Simulation summary

ωB97X-D3(BJ) gives the transition state for the gas-phase addition reaction MoO2I2 + SiH4 → MoO(SiH3)(OH)I2 (on the S = 0 spin surface) a magnitude of the imaginary frequency of 1448 cm-1, a Mo-H distance (additional bond between the two reactants) of 1.84 Å, a Mo-H Mayer bond order (additional bond between the two reactants) of 0.26 and a total Hirshfeld charge on the first reactant's atoms of -0.11 e. ωB97X-D3(BJ) gives the activated complex in the gas-phase protolytic reaction between WF6 and H2O2 that yields W(OOH)F5 and HF (on the S = 0 spin surface) a magnitude of the imaginary frequency of 232 cm-1 and a total Hirshfeld charge on the first reactant's atoms of -0.05 e.